First-principles data

compound; space group; functional; r2SCAN E_g w/o SOC [eV]
K2CuSbCl6; P1; DFT-r2SCAN; 2.05
NaBi(CO3)2; Pmc21, orthorhombic; DFT-r2SCAN; 4.41
(C3H6O)(Br2); C2/c, monoclinic; DFT-r2SCAN; 2.62
K3Cd2ZnF9; P-3m1; DFT-r2SCAN; 3.96
RbNaTeBr6; P312, trigonal; DFT-r2SCAN; 2.82
Cs2TiBr4F2; C2/m; DFT-r2SCAN; 1.92
Cs4TlI5; I4, tetragonal; DFT-r2SCAN; 3.91
RbTlAl2Br8; R-3, rhombohedral; DFT-r2SCAN; 4.56
Ca(OH)F; Pmn21, orthorhombic; DFT-r2SCAN; 5.76
Rb2TlInBr4; P2/m; DFT-r2SCAN; 2.99
AgBiSeF2; Cmcm, orthorhombic; DFT-r2SCAN; 2.12
Ag(NH3)2F·2NH3; Pnna, orthorhombic; DFT-r2SCAN; 3.41